Calculated properties

At the GGA-PBEsol level, a (11-20)-oriented surface of SrPb2Te3 (strontium lead telluride) (P-3m1) (slab thickness = 6.9 Å) shows an E_vac − E_CBM of 3.7 eV.